Task: estimate the GGA-PBEsol result for CdHgSSe (P3m1) (uniaxial strain ε = -1.6% along [0001]).
Answer: mean strain normal to the load axis 0.518 %